r²SCAN run on Mg2SnZnO4 (space group Cmmm) (remark: doubtful: the cell and its end members may not have kept one structure) finished: energy of mixing from Mg3ZnO4 and Sn3ZnO4 in the Cmmm structure = 187.9 meV/atom